Computed values

| formula | system | functional | remark | result |
|---|---|---|---|---|
| amorphous In-Ga-Zn oxide (In:Ga:Zn = 5:1:3) | O atom (bonded to 1 In and 3 Zn; 2.85 Å from the defect) at an O vacancy (charge +2; the missing O was bonded to 3 In and 1 Zn; nearest metals Zn at 2.1 Å, In at 2.5 Å, In at 2.8 Å, In at 2.9 Å and Zn at 3.2 Å) | HSE06 on r²SCAN geometries | such values missed their lab check; a learned potential made the glass; includes a lasting rearrangement of the glass; the sign means little, as η is near 1 | electric quadrupole coupling constant C_Q of the O-17 nucleus -2.13 MHz |
| bare Ru(0001) versus methylated amorphous SiO2 (a model of SiOCH), with 2.8 Si-CH3 and 1.4 OH per nm² | initial uptake of (2,4-dimethylpentadienyl)(ethylcyclopentadienyl)ruthenium after the inhibitor acetylacetone (enol) (100 Pa; a full layer wherever it stays), precursor at 10 Pa | transition-state theory on optB88-vdW//r²SCAN+rVV10 (no better than guessing on published processes) | r2SCAN+rVV10 missed its lab check on sticking probabilities; first steps on ideal surfaces, not a film's selectivity; one patch of a glass that a learned potential made; the limits are for a further step that takes 1 s or no time; the slab may have a lower form; this approach missed its lab check on selectivity; uptake on Ru(0001) may be too high; uptake on SiOCH may be too low | lower limit of log_10[R_uptake(Ru(0001))/R_uptake(SiOCH)] at 150 °C -2.2; upper limit of log10 of the uptake rate on Ru(0001) over that on SiOCH at 150 °C -0.7 |